Computed values

When trigonal Ti6CN in P-31c, trigonal is calculated with r2SCAN, the occupation n_3d per Ti atom is 2.8, the occupied Ti 3d band center relative to the Fermi level is -1.41 eV, the occupation n_2p per C atom is 3.4, the occupied C 2p band center relative to the Fermi level is -3.38 eV, the occupation n_2p per N atom is 4.2 and the occupied N 2p band center relative to the Fermi level is -5.12 eV.
When monoclinic PtAuSb4 in P2_1/c, monoclinic is calculated with r2SCAN, the occupation n_5d per Pt atom is 9.0, the occupied Pt 5d band center relative to the Fermi level is -4.19 eV, the occupation n_5d per Au atom is 9.5, the occupied Au 5d band center relative to the Fermi level is -5.60 eV, the occupation n_5s per Sb atom is 1.8 and the occupied Sb 5s band center relative to the Fermi level is -9.59 eV.
When monoclinic Ca2AlSn2 in C2/m, monoclinic is calculated with r2SCAN, the occupation n_3p per Al atom is 2.3, the occupied Al 3p band center relative to the Fermi level is -3.62 eV, the occupation n_5s per Sn atom is 1.5, the occupied Sn 5s band center relative to the Fermi level is -7.47 eV, the occupation n_5p per Sn atom is 3.5 and the occupied Sn 5p band center relative to the Fermi level is -2.47 eV.
We ran r2SCAN+rVV10 on Rb5AuOBr2 in Cmcm and found that its occupation n_4p per Rb atom is 6.0, its occupied Rb 4p band center relative to the valence band maximum is -11.34 eV, its occupation n_5d per Au atom is 10, its occupied Au 5d band center relative to the valence band maximum is -2.71 eV, its occupation n_2p per O atom is 5.4 and its occupied O 2p band center relative to the valence band maximum is -0.20 eV.
We ran r2SCAN on rhombohedral Sc5Al2 in R-3m, rhombohedral and found that its occupation n_3d per Sc atom is 1.9, its occupied Sc 3d band center relative to the Fermi level is -1.19 eV, its occupation n_3p per Al atom is 2.7 and its occupied Al 3p band center relative to the Fermi level is -2.04 eV.
When rhombohedral Fr2AlTe3O12 in R-3m, rhombohedral is calculated with r2SCAN, the occupation n_3p per Al atom is 0.7, the occupied Al 3p band center relative to the Fermi level is -4.34 eV, the occupation n_5s per Te atom is 0.7, the occupied Te 5s band center relative to the Fermi level is -9.94 eV, the occupation n_5p per Te atom is 1.3 and the occupied Te 5p band center relative to the Fermi level is -5.77 eV.
When orthorhombic MgMn3Se4 in Pmn2_1, orthorhombic is calculated with r2SCAN+rVV10, the occupation n_3d per Mn atom is 5.3, the occupied Mn 3d band center relative to the valence band maximum is -2.58 eV, the occupation n_4p per Se atom is 5.2 and the occupied Se 4p band center relative to the valence band maximum is -2.58 eV.
We ran r2SCAN+rVV10 on orthorhombic I in Cmce and found that its occupation n_5p per I atom is 5.0 and its occupied I 5p band center relative to the valence band maximum is -2.12 eV.
We ran r2SCAN+U on attakolite (CaMnAl4SiO3(PO4)3(OH)5) and found that its occupation n_3d per Mn atom is 5.2, its occupied Mn 3d band center relative to the valence band maximum is -2.01 eV, its occupation n_3p per Al atom is 0.7, its occupied Al 3p band center relative to the valence band maximum is -5.78 eV, its occupation n_1s per H atom is 0.3 and its occupied H 1s band center relative to the valence band maximum is -7.13 eV.
When tetragonal Y2NiPt3Al4 in P-4m2, tetragonal is calculated with r2SCAN, the occupation n_3p per Al atom is 2.3 and the occupied Al 3p band center relative to the Fermi level is -3.40 eV.
We ran r2SCAN on tetragonal V12W3Mo in P4/mmm, tetragonal and found that its occupation n_3d per V atom is 3.9, its occupied V 3d band center relative to the Fermi level is -1.45 eV, its occupation n_5d per W atom is 5.1, its occupied W 5d band center relative to the Fermi level is -2.22 eV, its occupation n_4d per Mo atom is 5.5 and its occupied Mo 4d band center relative to the Fermi level is -2.17 eV.
We ran r2SCAN+rVV10 on rhombohedral KTlAl2I8 in R-3, rhombohedral and found that its occupation n_3p per K atom is 6.0, its occupied K 3p band center relative to the valence band maximum is -13.36 eV, its occupation n_6s per Tl atom is 2.0, its occupied Tl 6s band center relative to the valence band maximum is -3.81 eV, its occupation n_6p per Tl atom is 0.9 and its occupation n_3p per Al atom is 1.8.
When Na3AgF6 in P21/c is calculated with r2SCAN, the occupation n_4d per Ag atom is 8.9, the occupied Ag 4d band center relative to the valence band maximum is -3.53 eV, the occupation n_2p per F atom is 5.7 and the occupied F 2p band center relative to the valence band maximum is -2.23 eV.
We ran r2SCAN+U+rVV10 on monoclinic RbMgNiCl6 in C2, monoclinic and found that its occupation n_4p per Rb atom is 6.0, its occupied Rb 4p band center relative to the valence band maximum is -8.66 eV, its occupation n_3d per Ni atom is 8.2, its occupied Ni 3d band center relative to the valence band maximum is -3.27 eV, its occupation n_3p per Cl atom is 5.6 and its occupied Cl 3p band center relative to the valence band maximum is -1.60 eV.
We ran r2SCAN on Ca4PdSn8 in Pmm2 and found that its occupation n_4d per Pd atom is 9.4, its occupied Pd 4d band center relative to the Fermi level is -3.58 eV, its occupation n_5s per Sn atom is 1.6, its occupied Sn 5s band center relative to the Fermi level is -7.01 eV, its occupation n_5p per Sn atom is 3.0 and its occupied Sn 5p band center relative to the Fermi level is -2.36 eV.
When tetragonal Ba2Ag3In4Al in P-4m2, tetragonal is calculated with r2SCAN, the occupation n_5p per In atom is 2.5, the occupied In 5p band center relative to the Fermi level is -2.18 eV, the occupation n_3p per Al atom is 2.3 and the occupied Al 3p band center relative to the Fermi level is -2.79 eV.
We ran r2SCAN+rVV10 on monoclinic CaLa2YTe4 in P2/m, monoclinic and found that its occupation n_5p per Te atom is 4.6 and its occupied Te 5p band center relative to the Fermi level is -4.14 eV.
When monoclinic SmMo2SbO9 in C2/c, monoclinic is calculated with r2SCAN, the occupation n_5p per Sb atom is 1.5, the occupied Sb 5p band center relative to the valence band maximum is -3.11 eV, the occupation n_2p per O atom is 4.8 and the occupied O 2p band center relative to the valence band maximum is -2.57 eV.
We ran r2SCAN+U on orthorhombic RbBaCrF6 in Imma, orthorhombic and found that its occupation n_4p per Rb atom is 6.0, its occupied Rb 4p band center relative to the valence band maximum is -8.64 eV, its occupation n_5p per Ba atom is 5.9, its occupied Ba 5p band center relative to the valence band maximum is -10.18 eV, its occupation n_3d per Cr atom is 3.9 and its occupied Cr 3d band center relative to the valence band maximum is -2.14 eV.
When rhombohedral YbOCl in R-3m, rhombohedral is calculated with r2SCAN+rVV10, the occupation n_3p per Cl atom is 5.3 and the occupied Cl 3p band center relative to the valence band maximum is -2.17 eV.
When Ca2AcPaSe6 in R3 is calculated with r2SCAN+rVV10, the occupation n_6d per Ac atom is 1.8, the occupation n_5f per Ac atom is 0.5, the occupied Ac 5f band center relative to the valence band maximum is -2.17 eV, the occupation n_6d per Pa atom is 2.7, the occupation n_5f per Pa atom is 1.7 and the occupied Pa 5f band center relative to the valence band maximum is -0.76 eV.
We ran r2SCAN+U on orthorhombic CaBiCr2O6 in Pmn2_1, orthorhombic and found that its occupation n_6s per Bi atom is 1.7, its occupied Bi 6s band center relative to the Fermi level is -8.49 eV, its occupation n_6p per Bi atom is 1.2, its occupied Bi 6p band center relative to the Fermi level is -4.55 eV, its occupation n_3d per Cr atom is 4.0 and its occupied Cr 3d band center relative to the Fermi level is -2.72 eV.
When Nb6Cr5Fe in Immm is calculated with r2SCAN, the occupation n_4d per Nb atom is 4.2, the occupied Nb 4d band center relative to the Fermi level is -2.28 eV, the occupation n_3d per Cr atom is 5.1, the occupied Cr 3d band center relative to the Fermi level is -1.61 eV, the occupation n_3d per Fe atom is 6.9 and the occupied Fe 3d band center relative to the Fermi level is -1.89 eV.
When orthorhombic CaAcPH2 in Cmcm, orthorhombic is calculated with r2SCAN, the occupation n_6d per Ac atom is 1.9, the occupation n_5f per Ac atom is 0.4, the occupied Ac 5f band center relative to the valence band maximum is -2.79 eV, the occupation n_3p per P atom is 4.4, the occupied P 3p band center relative to the valence band maximum is -1.70 eV and the occupation n_1s per H atom is 1.2.